amorphous phase of In-Ga-Zn-O with 4:2:3 cation stoichiometry, In atom (neighbours O at 2.07, 2.09, 2.11 and 2.18 Å; nearest metal Zn at 3.25 Å; 2.33 Å from the defect) at an O vacancy (charge +1; the missing O was bonded to 1 In, 1 Ga and 1 Zn; nearest metals Ga at 1.7 Å, In at 2.3 Å, Zn at 2.4 Å, In at 2.9 Å and Zn at 3.2 Å) | HSE06 on r2SCAN geometries (remark: a learned potential made the glass; it may ionize in a larger cell; this form is never the stable one in HSE06) | s-channel spin population in the atom's projector augmented-wave sphere 0.011 electrons | p spin population ρ_p inside the atom's PAW sphere 0.007 electrons | n_d↑ − n_d↓ in the atom's PAW sphere 0.005 electrons
a-GaZnO (Ga:Zn = 2:1), Zn atom (neighbours O at 1.96, 1.99, 1.99 and 2.06 Å; nearest metal Ga at 2.82 Å; 4.5 Å from the defect) at an O vacancy (charge +1; the missing O was bonded to 1 Ga and 2 Zn; nearest metals Zn at 1.5 Å, Ga at 2.0 Å, Zn at 2.8 Å, Ga at 3.0 Å and Zn at 3.1 Å) | LAK on r2SCAN geometries (remark: a learned potential made the glass; this form is never the stable one in HSE06) | s-channel spin population in the atom's projector augmented-wave sphere 0.002 electrons | p spin population ρ_p inside the atom's PAW sphere 0.002 electrons | n_d↑ − n_d↓ in the atom's PAW sphere 0.001 electrons